{"formula": "an extra Pt atom in amorphous Al2O3", "case": "charge +3, mean over cells' lowest sites", "xc": "r²SCAN", "remark": "this method missed its lab check; a learned potential made the glass", "shortest Pt–X distance (X = any atom) [Å]": 1.96}